DFT results

Compound  Symmetry  System  Method  Ionization potential [eV]
Ba3NF3 (010) surface  P21/m, No. 11  10.0 Å film  r²SCAN+D3(BJ)-ATM+SOC  2.12
Ga2Ge2O7 (010) surface  P21/c, No. 14  4.9 Å film  HSE06  8.78
SrSnTeO6 (11-20) surface  P312, No. 149  10.7 Å film  HSE06  7.90
Cu2SiSeTe2 (100) surface  Cmc21, No. 36  12.2 Å film  r²SCAN  4.69